Computed values

Task: estimate the DFT-r2SCAN result for YCu2F8 (I422).
Answer: formation energy per atom -2.64 eV atom⁻¹

Q: What does DFT-r2SCAN give for tetragonal CaMnIrGe2 (I-4m2, #119)?
A: The formation energy per atom is -0.62 eV atom⁻¹.

Task: estimate the DFT-r2SCAN result for triclinic ZrTi2Ni6 (P-1, #2).
Answer: formation energy per atom -0.35 eV atom⁻¹

Task: estimate the DFT-r2SCAN result for monoclinic KCuF6 (C2/m, #12).
Answer: formation energy per atom -1.62 eV atom⁻¹

Q: What does r2SCAN+rVV10 give for trigonal FrCu3S2 (P-3m1, #164)?
A: The formation energy per atom is -0.56 eV atom⁻¹.

Q: What does r2SCAN+U give for monoclinic Mn2O3F (C2, #5)?
A: The formation energy per atom is -2.07 eV atom⁻¹.

Task: estimate the r2SCAN+rVV10 result for monoclinic La6PtTe5 (C2/m, #12).
Answer: formation energy per atom -1.74 eV atom⁻¹

Q: What does DFT-r2SCAN give for HfPd8In2 (C2/m)?
A: The formation energy per atom is -0.59 eV atom⁻¹.